| formula | symmetry | system | method | remark | result |
|---|---|---|---|---|---|
| NH3 on Mo(321) | - | surface cell area 1.11 nm² | harmonic free energies on RPBE//rev-vdW-DF2 | rough, and ignores reactions | equilibrium surface coverage at 200 °C under 10 Pa of NH3 0.0 per nm²; equilibrium surface coverage at 300 °C under 10 Pa of NH3 0.0 per nm²; equilibrium surface coverage at 400 °C under 10 Pa of NH3 0.0 per nm² |
| 4H-SiC | P63mc | vacancy of Si, on the quasi-cubic site of Si, net spin 2 μB at charge -2 and 1 μB at charge -3 | HSE06 | - | configuration-coordinate difference ΔQ between the q = -2 and q = -3 equilibrium geometries 0.70 amu^½ Å; maximum displacement of any atom between the q = -2 and q = -3 geometries 0.07 Å |
| a shorted capacitor of polar (Pca21) ZrO2 (111) between Pt(111) electrodes | - | 6 cation planes thick, fcc Pt strained to fit the film, abrupt single-domain model, polarization counted from cubic fluorite | r2SCAN+rVV10 | the same calculation in HSE06 missed its lab check | EC − EF at the interface that the polarisation points away from 2.27 eV; electron injection barrier at the electrode to which the polarization points 2.18 eV; hole SBH at the interface on the tail side of the polarization vector 2.11 eV; hole barrier Φh at the interface with positive bound polarization charge 2.20 eV |
| gas-phase reaction InEt2(hmds) + HF → InEtF(hmds) + C2H6 | - | hmds: bis(trimethylsilyl)amido | CCSD(T)//PBE0-D3(BJ) | not checked against measurements | ΔrH(298 K) -99.3 kJ mol⁻¹ |
| orthorhombic platinum silicide | Pnma, no. 62 | - | r²SCAN | not checked against measurements; the lattice has imaginary phonons at 295 K in one or more functionals | Sharvin conductance per unit area through the (001) plane 0.399 ×10¹⁵ S/m²; Sharvin conductance per unit area through the (100) plane 0.456 ×10¹⁵ S/m²; Sharvin conductance per unit area through the (010) plane 0.430 ×10¹⁵ S/m²; Sharvin conductance per unit area through the (110) plane 0.439 ×10¹⁵ S/m²; Sharvin conductance per unit area through the (101) plane 0.454 ×10¹⁵ S/m²; Sharvin conductance per unit area through the (011) plane 0.437 ×10¹⁵ S/m² |
| face-centered cubic aluminum | - | Ti_Al defect | PBEsol | this method missed its lab check | triply degenerate eigenvalue of the elastic dipole tensor (> 0 for dilatation of the crystal) -0.5 eV |
| C2H5 on Ru(0001) | - | surface cell area 1.02 nm² | rev-vdW-DF2 | at best metastable in rev-vdW-DF2; a forced packing, past saturation | work function Φ at 9.8 nm⁻² 3.60 eV; q_Bader per adsorbate (average, 9.8 nm⁻²) -0.26 e; work function Φ at 10.8 nm⁻² 3.82 eV; q_Bader per adsorbate (average, 10.8 nm⁻²) -0.25 e |
| adsorbed COH on β-phase Mo2N(001) with a mixed Mo–N termination | - | - | rev-vdW-DF2 | this method missed its lab check | formation energy referenced to gas-phase CH4, H2O and H2 0.96 eV |
| LaAg2 | Imma, no. 74 | r²SCAN geometry, a < b < c setting | r2SCAN + Boltzmann transport with a constant mean free path | this method missed its lab check; a component's sign depends on the scattering that is assumed; the bands' parts of the mean Hall coefficient nearly cancel, so unequal scattering could change even its sign | ordinary Hall coefficient for B ∥ a and ωcτ ≪ 1 at 295 K (RH < 0 for electrons) -2.76 ×10⁻¹⁰ m³/C; ordinary RH (B ∥ b, B → 0, 295 K) 0.605 ×10⁻¹⁰ m³/C; low-field ordinary Hall coefficient RH at 295 K for B ∥ c 0.076 ×10⁻¹⁰ m³/C; direction-averaged initial slope dρ_H/dB of the ordinary Hall resistivity at 295 K (negative if electron-like) -0.692 ×10⁻¹⁰ m³/C |
| gas-phase dissociative ionization e⁻ + MoCl4(PMe3) → MoCl4 + PMe3⁺ + 2 e⁻ | - | - | B2GP-PLYP-D3(BJ)//ωB97X-D3(BJ) | not checked against measurements | thermodynamic threshold (T = 0 K) 9.28 eV |
| bare GaAs(110) | - | surface As atom (bonded to 3 Ga, and to In of the adsorbate; 0.2 Å below the adsorbate-free surface's top heavy atom) beside reacted InMe3 (split into C2H6In (on As) and CH3 (on Ga)), coverage 0.74 per nm² | PBEsol ΔSCF on r2SCAN+rVV10 geometries | its lab check passed, but had no case like this; its calibration, in a metal, may not carry over; other products may be lower | As 3d5/2 core-electron binding energy (CEBE) from the adsorbate-free substrate's vacuum level on a scale anchored to one measured line 45.85 eV |
| the reaction CH3CCHC(CH2)O* → CH3CCHCCH2* + O* on Sc/Si-terminated ScSi(010) (axes c < a < b) | - | - | harmonic transition-state theory on r2SCAN+rVV10//rev-vdW-DF2 | the same calculation in rev-vdW-DF2 missed its lab check on barriers; the program warned about an electronic state | log10 of the reverse rate constant in s⁻¹ at 300 °C, per site at unit coverages 0.5 |
| reaction W((CH3)3CN)(N(CH3)2)* → W(N(CH3)2)* + (CH3)3CN* on Si-terminated tetragonal WSi2(112) | - | - | optB88-vdW//rev-vdW-DF2 | this method puts whole depositions too far uphill | ΔE of reaction with adsorbates at infinite separation 0.28 eV |
| amorphous In-Ga-Zn-O (In:Ga:Zn = 1:3:2) | - | O atom (bonded to 1 In and 2 Ga; 2.53 Å from the defect) at interstitial H (charge +1; as a hydroxyl; nearest metals Zn at 2.4 Å, Ga at 2.4 Å, In at 2.7 Å, Zn at 3.1 Å and In at 3.1 Å) | r²SCAN | not checked against measurements; a learned potential made the glass; without the cell's charged background, about 0.2 eV higher per unit of positive charge; with the core hole its sign may differ | initial-state ΔBE(O 1s) vs. the O mean in the defect-free film -0.42 eV; initial-state chemical shift of the O 1s XPS binding energy from the same atom's defect-free value 0.00 eV |
| wurtzite AlN with 16.7% B on the cation sublattice, the B atoms occupying only every other basal plane | - | Al40B8N48 periodic cell, no epitaxial constraint, relaxed lattice, free of domain walls | LDA | not checked against measurements | e33 1.70 C/m2; e31 -0.48 C/m2; e15 -0.30 C/m2; effective piezoelectric stress coefficient e31,f of a clamped film -0.98 C/m2 |
| fluorinated α-Al2O3(0001), with 15.3 bridging F per nm² | - | band of the antisymmetric Al-F stretch of F bonded to two Al (mixed with the motion of the slab's own bonds; skeletal bend at Al bonded to three F and three O; the lower in wavenumber of 2 such; 8 modes per cell), cell area 1.4 nm² | rev-vdW-DF2 | not checked against measurements; less sure, as it couples to atoms that were held | integrated IR absorption intensity per cell, polarised along the surface normal 0.0 km/mol |
| Σ9 (111)/(-1-15)[1-10] asymmetric tilt grain boundary in fluorite NiSi2 | - | - | r2SCAN + Landauer transport | this method missed its lab check on pure metals' clean boundaries; a lower structure may exist | area-specific resistance 5.59 fΩ m²; average reflection probability R for electrons incident from the (111) grain 76.4 %; average reflection probability R for electrons incident from the (-1-15) grain 74.3 %; G/A (Landauer) 0.1348 ×10¹⁵ S/m² |
| gaseous RuS⁻ | - | quartet, anion of: ruthenium monosulfide | ωB97X-D3(BJ) | - | E_ZPE 0.030 eV; harmonic frequency 484 cm^-1 |
| hafnium oxide (HfO2) | Pca21, no. 29 | P_Hf defect | r2SCAN with HSE06 band edges | this method missed its lab check on levels | ZPL (e⁻ capture at q = 0) 3.18 eV; reorganization energy for electron capture by the q = 0 defect 1.48 eV; mean phonon energy Eph for capture of an electron by the 0 charge state 80 meV; lower limit on the Huang–Rhys factor for electron capture by a center of charge 0 18.5; classical electron capture barrier for charge state 0 0.48 eV; emission linewidth at 300 K for electron capture by the 0 charge state 0.85 eV |
| decomposition AlH(CH3)Br* → Al(CH3)Br* + H* over Al-terminated γ-TiAl(110) | - | - | RPBE//rev-vdW-DF2 | this method puts whole depositions too far uphill | ΔE of reaction with adsorbates at infinite separation -0.42 eV |
| amorphous In-Ga oxide (In:Ga = 2:1) | - | O atom (neighbours In at 2.08 Å (which has 5 O), In at 2.16 Å (5 O), In at 2.17 Å (7 O), In at 2.38 Å (7 O); 2.75 Å from the defect) at an O vacancy (charge +1; the missing O was bonded to 4 In; nearest metals In at 1.9 Å, In at 2.1 Å, In at 2.3 Å, In at 2.5 Å and Ga at 3.4 Å) | r²SCAN | a learned potential made the glass; it may ionize in a larger cell; this form is never the stable one in HSE06 | local s spin magnetization inside the PAW sphere 0.004 electrons; spin-up minus spin-down p occupancy of the atom's PAW sphere 0.032 electrons |
| hafnon (hafnium silicate) | - | V_Si defect, charge -1, spin 1/2, about C1 symmetry, nucleus: Hf with 8 O at 1.97 to 2.40 Å, 3.2 Å from the atom with the most spin | PBEsol on HSE06 geometries | - | ∫(ρ↑ − ρ↓) dV over the atom's Voronoi cell -0.001 electrons |
| the reaction CH3CH2C* → CH3CHC* + H* on Mo/Si-terminated tetragonal MoSi2(110) | - | - | r2SCAN+rVV10//rev-vdW-DF2 | the same calculation in rev-vdW-DF2 missed its lab check | forward barrier Ea,fwd, referenced to the adsorbed reactant 0.61 eV |
| zinc blende AlN with compensating cation and N vacancies on 4.17% and 4.17% of their respective sites | - | fully relaxed Al46N46 supercell | r2SCAN+rVV10 | - | mean Bader net atomic charge on aluminum 2.48 e; mean Bader net atomic charge on nitrogen -2.48 e |